We ran DFT-LDA on Mo2SSe2Te (space group P3m1) (P3m1 order with 27% unlike pairs) (remark: doubtful: it includes the strain energy of another functional's geometry) and found that its relative energy taking the P3m1 atomic ordering with 31% unlike-species pairs as zero is -2.775 meV/atom.